Simulation summary

| formula | space group | case | functional | remark | calculated band gap [eV] |
|---|---|---|---|---|---|
| AlNaS2 | R-3m, no. 166 | - | evGW0 | - | 4.31 |
| K2GeO3 | Cmc21, no. 36 | - | DD-r2SCANH with spin-orbit coupling | - | 7.25 |
| ZnNiB | Cmcm, no. 63 | - | DFT-r2SCAN | - | 0.00 |
| Bi2DyO4Cl | P4/mmm, no. 123 | - | DFT-HSE06 | 4f levels left out | 2.37 |
| α-MgH2 | - | - | GW (G0W0@HSE06) | - | 6.56 |
| Hg2BaF6 | I4/mmm, no. 139 | - | DD-r2SCANH with spin-orbit coupling | - | 5.52 |
| In2PtGd | Cmcm, no. 63 | - | DFT-r2SCAN | - | 0.00 |
| NaKSO4 | P3m1, no. 156 | - | DFT-HSE06 | - | 6.91 |
| LaTaSiO6 | P-1 | no spin | DFT-PBE | - | 3.15 |
| CsRb2F6 | C2/m | - | PBE0 | - | 5.27 |
| NaZnAs | P4/nmm | - | DFT-HSE06 | - | 1.15 |
| Hf2LaNaO6 | Fm-3m, no. 225 | - | DFT-HSE06 | - | 4.67 |